Computed values

Compound  Space group  Method  Root-mean-square Fermi speed ⟨v_F²⟩^(1/2) [10⁵ m/s]
BaPaP₂  #166  r²SCAN  2.13
Zr₃Al₄C₆  #166  r²SCAN  4.48